Computed values

ordered ScRhTe0.5S0.5 in P-4m2, no. 115; r²SCAN+D3(BJ)-ATM; energy of mixing from ScRhTe and ScRhS in the F-43m structure 50.05 meV/atom